Calculated properties

We ran r2SCAN+rVV10 on cesium silver neodymium chloride (Cs2AgNdCl6) (space group Fm-3m) (remark: 4f moments left out) and found that its magnetic moment per atom is 0.0 Bohr magnetons per atom.

We ran r2SCAN on zirconium titanium oxide (Zr2TiO3) (space group P-62m) and found that its magnetic moment per atom is 0.0 Bohr magnetons per atom.

When intermetallic ScZn (space group Pm-3m) is calculated with r2SCAN, the magnetic moment per atom is 0.0 Bohr magnetons per atom.

We ran r2SCAN on calcium lutetium silicide (CaLuSi2) (space group Pmma) and found that its magnetic moment per atom is 0.0 Bohr magnetons per atom.

When platinum molybdenum sulfide (Pt15MoS16) (space group C2/m) is calculated with r2SCAN, the magnetic moment per atom is 0.0 Bohr magnetons per atom.

We ran r2SCAN on bcc chromium and found that its magnetic moment per atom is 0.0 Bohr magnetons per atom.

We ran r2SCAN+U on magnesium tungsten oxide (Mg3W2O10) (space group P4_2/mnm) and found that its magnetic moment per atom is 0.0 Bohr magnetons per atom.

We ran r2SCAN+rVV10 on γ-bismuth triborate (space group P2_1/c) and found that its magnetic moment per atom is 0.0 Bohr magnetons per atom.

When ordered Cs0.125K0.875 (space group Fm-3m) is calculated with r2SCAN, the magnetic moment per atom is 0.0 Bohr magnetons per atom.

When rhombohedral LaAlO3 (space group R-3c) is calculated with PBEsol, the magnetic moment per atom is 0.0 Bohr magnetons per atom.

We ran r2SCAN on YSAG (yttrium scandium aluminum garnet) and found that its magnetic moment per atom is 0.0 Bohr magnetons per atom.

We ran r2SCANh on GeTa2O6 (space group P1) and found that its magnetic moment per atom is 0.0 Bohr magnetons per atom.